Computed values

At the binary-encounter-Bethe (BEB) theory on G0W0 levels//ωB97X-D3(BJ) level, gaseous PMe2Ph (name: dimethyl(phenyl)phosphine) (remark: not checked against measurements) shows an electron-impact TICS at 70 eV of 24.6 Å², an electron-impact TICS at 100 eV of 23.5 Å², an electron-impact TICS at 200 eV of 18.2 Å², an electron-impact TICS at 500 eV of 10.5 Å² and an electron-impact TICS at 1000 eV of 6.31 Å².

According to r2SCAN ΔSCF on r2SCAN+rVV10 geometries, a C atom (bonded to H, C and S, and to Ge of the surface; one of 2 alike) of intact adsorbed thiophene on clean Ge(100)-p(2×2) with buckled dimers (adsorption density 0.78 nm⁻²) (remark: its lab check passed, but had no case like this) has an EB(C 1s) (adsorbate-free surface E_vac = 0, calibrated to one experimental line) of 289.50 eV.

According to PBEsol ΔSCF on r2SCAN geometries, the zinc–hafnium complex (ZnGa–HfGa) in β-gallia (charge 0, on the Ga site with 6 O at 1.94 to 2.07 Å, atom: Zn with 6 O at 1.99 to 2.29 Å, part of the defect) (remark: such values missed their lab check, which had only other elements) has a Zn 2p XPS chemical shift vs. Zn on the Ga site (q = -1) of 0.56 eV.

At the HISS level, the aluminum–aluminum complex (AlHf–AlHf) in baddeleyite-type hafnium dioxide (total magnetization (μB): 1 for q = -1, 0 for q = -2, metastable minimum for q = -2) (remark: one charge is never the lowest (negative U); such values missed their lab check) shows a vertical transition energy for radiative electron capture, initial charge state -1 of 2.62 eV and a vertical optical ionization energy, electron to the conduction band, initial charge state -2 of 6.26 eV.

At the PBEsol on r2SCAN+rVV10 geometries level, a polar tetragonal (P4mm) BaTiO3(001) slab between the (001) faces of two short-circuited platinum electrodes (17 cation planes, terminated by BaO, fcc Pt lattice-matched to the film, abrupt interfaces, single-domain polarization, all outermost cations at the top interface substituted by Pb, downward polarization (away from the top)) (remark: the same calculation in HSE06 missed its lab check) shows an electron Schottky barrier height with polarization pointing away from the interface of 0.67 eV, a Schottky barrier for electrons ΦBn (P toward the contact) of 0.94 eV, a p-type Schottky barrier with polarisation pointing away from the interface of 1.16 eV and a hole barrier height for polarization directed toward the interface of 0.89 eV.

At the r2SCAN level, an O atom (bonded to 1 In, 1 Ga and 2 Zn; 3.93 Å from the defect) at interstitial H (charge +1; as a hydroxyl; nearest metals Zn at 2.5 Å, Ga at 2.5 Å, Zn at 2.5 Å, In at 2.7 Å and In at 2.7 Å) in amorphous indium gallium zinc oxide with an atomic ratio of In:Ga:Zn = 2:1:2 (remark: such values missed their lab check; a learned potential made the glass; includes a lasting rearrangement of the glass) shows a ¹⁷O quadrupole coupling constant (C_Q) of 3.08 MHz and a quadrupole asymmetry parameter η of 0.63.

According to HSE06, the lithium–iron complex (Li_i–Fe_Ga) in α-gallium(III) nitride (charge +1, spin 5/2, about Cs symmetry, nucleus: Ga with 4 N at 1.94 to 1.95 Å, 3.19 Å from the atom with the most spin) (remark: the isotropic part lacks core polarization) has an isotropic hyperfine parameter a(⁶⁹Ga) of 4.83 MHz and an axial hyperfine coupling constant b of ⁶⁹Ga (with A∥ = a + 2b) of 1.08 MHz.

At the B3LYP-D4/C-PCM level, the second intermediate in the aqueous cleavage of the Si-O bond of SiF3-OGa(OH)2(H2O) (a cluster model of a silicate of Ga) by HF2⁻ (3 further explicit waters, etchant at 1 mol/L, associative path; at this point: adduct) shows a distance between the central Si and the leaving O of 1.686 Å.

According to DD-RSH-CAM, strontium at the aluminum position (SrAl) in monoclinic Al3YN4 in #8 (ordered alloy, Wyckoff position 2a, coordinated by 4 N at an average distance of 1.96 Å) (remark: a lower state may be missing; this method missed its lab check) has a (+1/0) level relative to the valence band maximum of 0.74 eV, a (+1/0) level's depth below the conduction band minimum of 3.52 eV, a (0/-1) level relative to the valence band maximum of 1.04 eV and a (0/-1) level's depth below the conduction band minimum of 3.22 eV.

At the TASK on r2SCAN geometries level, H-substituted cubic SrTiO3 (Pm-3m) ([H] = 2.1×10²¹ cm⁻³, 4.17% of O sites) (periodic dopants in the neutral charge state, lattice vectors of the r2SCAN-relaxed undoped host, spin-orbit effects omitted) (remark: the same calculation in HSE06 missed its lab check) shows a rigid-band electron optical effective mass of the undoped host at equal carrier density of 0.803 m₀ and a bare plasma frequency ωp of the pristine host under rigid-band n-type doping to the same carrier density of 1.90 eV.

At the r2SCAN+rVV10 level, one Hf atom on free-standing monolayer 1T-TiS2 with two S vacancies, one in each face and as close as they can be (remark: this method missed its lab check; the empty opening is metastable) shows a ΔETS for atom permeation, referenced to the gas-phase atom of -5.90 eV, an energy change on moving one Hf atom from the bulk to the transition state for crossing the sheet of 0.79 eV and a transition-state energy for passing through the sheet, relative to an adatom on the pristine sheet of 0.80 eV.

At the transition-state theory on RPBE with r2SCAN+rVV10's prefactor level, a single Sb adatom at a close-packed step of Ir(100) (remark: the same calculation in r2SCAN+rVV10 missed its lab check on barriers) shows a step-down hop rate per path at 25 °C of 5.1e-08 s⁻¹, a step-down hop rate per path at 100 °C of 0.00046 s⁻¹, a step-down hop rate per path at 250 °C of 15 s⁻¹ and a step-down hop rate per path at 400 °C of 4700 s⁻¹.

At the HSE06 on r2SCAN geometries level, an O atom (neighbours Ga at 1.83 Å (which has 4 O), Zn at 2.06 Å (4 O), In at 2.07 Å (5 O); 3.84 Å from the defect) at an O vacancy holding one H (charge -1; as H on metal; the missing O was bonded to 3 In; nearest metals In at 1.9 Å, In at 2.2 Å, In at 2.2 Å, Zn at 3.5 Å and Zn at 3.5 Å) in amorphous indium gallium zinc oxide with an atomic ratio of In:Ga:Zn = 3:1:2 (remark: such values missed their lab check; a learned potential made the glass; it may ionize in a larger cell; metals trap two of the electrons, and in HSE06 such forms are almost never as stable as charge +1; includes a lasting rearrangement of the glass) shows a ¹⁷O quadrupole coupling constant (C_Q) of 4.38 MHz and a quadrupole asymmetry parameter η of 0.48.

According to r2SCAN, the bcc Mo(001) / Cu-terminated θ-CuAl2(001) junction (bottom-to-top order, 4:1 surface-cell match, maximum strain 2.5%, 45° twist between close-packed rows of successive crystals) (remark: an idealized interface; a layer is distorted or partly rebuilt; a lower structure may exist) has a Bader charge per area on the lower Mo (positive = electron loss) of -3.7 e/nm² and an upper-CuAl2 net Bader charge per unit area of 3.7 e/nm².

At the LAK on r2SCAN geometries level, a Ga atom (bonded to 4 O; 2.62 Å from the defect) at interstitial H (charge +1; as a hydroxyl; nearest metals Ga at 2.4 Å, Ga at 2.5 Å, Zn at 2.5 Å, Ga at 2.6 Å and Ga at 3.4 Å) in amorphous Ga-Zn-O with Ga:Zn = 2:1 (remark: such values missed their lab check; a learned potential made the glass; includes a lasting rearrangement of the glass) shows a ⁷¹Ga C_Q of -19.3 MHz.

According to HSE06, the titanium–scandium complex (TiZr–ScZr) in baddeleyite (zirconium oxide) (charge 0, spin 1/2, about C1 symmetry, nucleus: O with 2 Zr at 2.18 to 2.26 Å and 1 Sc at 2.19 Å, with the most spin) (remark: a lower, rearranged state exists) has a p-orbital spin population in the atom's PAW sphere of 0.656 electrons.

According to PBEsol on r2SCAN geometries, iron diffusing by the vacancy mechanism in tetragonal IrO2 (iridium dioxide) in #136 (on the Ir sublattice, in a pair with one Ir vacancy) (remark: not checked against measurements) has an Eb(solute–vacancy), with Eb > 0 for attraction of -0.03 eV.

According to r2SCAN+rVV10, non-polar orthorhombic (Pbcn) HfO2 with Ca on 3.12% of the cation sites and Ta on 6.25% of the cation sites (stress-free, one quasi-random Hf29Ta2CaO64 cell) has a mean Bader charge on Ta atoms of 3.05 e, a mean Bader charge on Hf atoms of 2.74 e, a mean Bader charge on Ca atoms of 1.59 e and a mean Bader charge on O atoms of -1.36 e.

According to r2SCAN+rVV10, a substrate-free (10-10) slab of 4 cation planes cut from hexagonal La2O3 (space group P-3m1) (indexed with a = 3.9 Å, b = 3.9 Å, c = 6.1 Å, (2×1) slab, each surface with 2 adsorbed H2O per 48 Å²) (remark: not checked against measurements; sensitive to the arrangement of H) has a CN_eff (cation layer 1 from the higher-E_vac side) of 5.9, a CN_eff (cation layer 2 from the higher-E_vac side) of 6.1, a CN_eff (cation layer 3 from the higher-E_vac side) of 6.1 and a CN_eff (cation layer 4 from the higher-E_vac side) of 5.8.

At the HISS level, technetium at the titanium position (TcTi) in rutile titania (net magnetization 0 μB (q = +3), 1 μB (q = +2)) (remark: depends on the cell's size) shows a mass-weighted lattice relaxation ΔQ between the +3 and +2 charge states of 1.48 amu^½ Å and a maximum displacement of any atom between the q = +3 and q = +2 geometries of 0.10 Å.

At the RPBE//rev-vdW-DF2 level, the elementary step HI* → H* + I* on F/Ru(0001) (F precoverage 11.8 nm⁻²) (periodic surface cell of 1.02 square nanometres) (remark: any barrier to entering the layer is left out) shows a transition-state energy referenced to the vapour-phase reactant of 1.06 eV.

At the r2SCAN on r2SCAN+rVV10 geometries level, one He atom in CaMgSi2O6 (amorphous) (at one cell's bottleneck, in a ring of 2 Ca, 1 Mg, 1 Si and 4 O atoms, centred 1.98 Å from the nearest atom of the undisturbed glass, closest contact He to Ca 2.15 Å) (remark: not checked against measurements; a learned potential made the glass) shows an ETS − E_gas for permeation (TS: highest point of the easiest path through the glass, gas: free-gas reference state) of 0.71 eV and an Ea for diffusion (highest transition state on the easiest route through the glass vs. the most stable site) of 0.62 eV.

At the LAK on r2SCAN+rVV10 geometries level, Mo-doped 2H-WS2 (P63/mmc) with 4.17% of W sites substituted (7.7×10²⁰ cm⁻³) (layered bulk, periodic dopants (q = 0), undoped r2SCAN+rVV10 cell, w/o SOC) (remark: not checked against measurements) shows a dopant scattering strength for electrons 0.00 eV from the band edge at scattering vector 0.66 Å⁻¹, as rms matrix element times cell volume of 12 eV Å³.

At the one-shot HSE06 on r2SCAN+rVV10 orbitals and geometries level, a free-standing (0001)-cut membrane of corundum-structured Al2O3 (R-3c) comprising 7 cationic layers (indexed on a 4.8 × 4.8 × 13.0 Å cell, 2×2 cell, bare, doped with 2 N for O and 1 O vacancy per 78 Å² cell, dopants in the second cation layer) (remark: the same calculation in r2SCAN+rVV10 missed its lab check; includes a move of the O vacancy to the surface) shows an energy of segregation from the center of the slab (negative if exothermic) of -0.957 eV per N.

According to HSE06 (partly with r2SCAN force constants) + T-matrix and Boltzmann transport, lithium at the indium position (LiIn) in cubic indium sesquioxide (In site with C2 point symmetry, q = +1, N_unpaired = 1, no scattering by free carriers, 1×10²⁰ defects per cm³) (remark: the same calculation in r2SCAN missed its lab check on dopants that give free carriers; leaves out scattering by the defect's spin or reorientation; rough, as an atom is too loosely held to be harmonic) has a ⟨τph-def⁻¹⟩ at 0.5 THz (mass difference only) of 0.013 ns⁻¹, a ⟨τph-def⁻¹⟩ at 1 THz (mass difference only) of 0.18 ns⁻¹, a ⟨τph-def⁻¹⟩ at 1.5 THz (mass difference only) of 0.85 ns⁻¹, a ⟨τph-def⁻¹⟩ at 2 THz (mass difference only) of 2.4 ns⁻¹, a ⟨τph-def⁻¹⟩ at 3 THz (mass difference only) of 11 ns⁻¹ and a ⟨τph-def⁻¹⟩ at 4 THz (mass difference only) of 35 ns⁻¹.

According to TASK on r2SCAN+rVV10 geometries, Tc-doped 2H-WSe2 (P63/mmc) with 4.17% of W sites substituted (6.7×10²⁰ cm⁻³) (3D bulk layered phase, charge-neutral ordered dopants, undoped r2SCAN+rVV10 cell, mm2 dopant site, no spin-orbit) (remark: not checked against measurements; another form is close in energy, and other methods may prefer it) has a VBM energy of the doped crystal relative to the pristine VBM, after alignment at the host cores of -0.039 eV, a spectral weight PKm(k) of the valence band edge state of 95 %, a Tc character of the VBM of 5.2 % and a VB edge exchange splitting (minority spin minus majority spin) of 0.047 eV.

At the r2SCAN ΔSCF on r2SCAN+rVV10 geometries level, a C atom (bonded to H, 2 C and Ru, and to Ni of the surface) of intact adsorbed RuCp2 on pristine (010) facet of Pnma NiSi (smallest lattice constant b) (adsorption density 0.89 nm⁻²) (remark: not checked against measurements; the thin slab distorts; the surface is metastable, as it has a lower form; partly dissociated, with a bond stretched by over 18%) shows a C 1s core-level shift relative to C bonded to H, 2 C and Ru in gas-phase RuCp2 (adsorbate-free surface's work function added) of -0.69 eV, an initial-state part of the C 1s shift (relative to C bonded to H, 2 C and Ru in gaseous RuCp2, after adding the adsorbate-free surface's work function) of 1.93 eV and a final-state (screening) part of the C 1s shift (relative to C bonded to H, 2 C and Ru in gaseous RuCp2, after adding the adsorbate-free surface's work function) of -2.62 eV.

At the LC-ωPBE-D3(BJ)/SMD//B3LYP-D4 level, aqueous-phase scission of the germanium–silicon bond in GeH2(SiH3)-SiH3 (a molecular model for SiGe) by HF (microsolvated by 6 additional H2O, c(etchant) = 1 mol/L, direct path without an adduct) (remark: this method missed its lab check) shows a complexation free energy at 25 °C (reactant complex minus separated reactants) of 24.6 kJ/mol, a Gibbs energy at 25 °C of the activated complex (forming Ge···F, breaking Ge···Si, transfer of H) minus that of the isolated reactants of 179.2 kJ/mol and a Gibbs free energy of the product complex relative to the separated reactants at 25 °C of 37.2 kJ/mol.

According to RPBE at r2SCAN's lattice, the vacancy–carbon complex (VN–CN) in cubic BN (boron nitride) in #216 (charge +2, Cs symmetry, local vibrational mode: the only one, mainly a stretch of B-C) (remark: may lie within the host's longitudinal optical band) has a mode frequency (harmonic) of 1381 cm-1.

At the HSE06 level, tetragonal (P42/nmc) ZrO2 with N on 1.56% of the anion sites and H on 1.56% of the anion sites (stress-free, Zr32O62NH cell) (remark: the same calculation in r2SCAN+rVV10 missed its lab check) shows an orientationally averaged static dielectric constant, clamped cell of 50.6, a minimum principal value of the static relative permittivity tensor at fixed strain of 18.9, a second-largest principal static permittivity at constant strain of 63.7 and a highest principal static relative permittivity at constant strain of 69.2.

According to harmonic transition-state theory on RPBE//rev-vdW-DF2, the reaction Ti(CH3)Cl3* → TiCl3* + CH3* on Al-terminated γ-TiAl(110) precovered with 3.7 CH3CH(CH2)CH3 per nm² (periodic surface cell of 1.37 square nanometres) (remark: the saddle has no imaginary mode on a rigid slab; the layer rearranges into a higher form than its reference, and a lower one may exist; may include a further rebuilding of the surface; any barrier to entering the layer is left out; may be too fast, as any rise to the separated fragments isn't counted) has a base-10 logarithm of the reaction probability per incident gas molecule at 300 °C, if not blocked by the layer of -30.4.

According to LAK on r2SCAN geometries, a Ga atom (bonded to 4 O; 2.56 Å from the defect) at interstitial H (charge -1; as a hydroxyl; nearest metals Ga at 2.3 Å, Ga at 2.6 Å, Zn at 2.6 Å, Ga at 2.7 Å and In at 2.9 Å) in amorphous indium gallium zinc oxide with an atomic ratio of In:Ga:Zn = 3:2:1 (remark: such values missed their lab check; a learned potential made the glass; it may ionize in a larger cell; metals trap two of the electrons, and in HSE06 such forms are almost never as stable as charge +1) has a ⁷¹Ga C_Q of -23.8 MHz.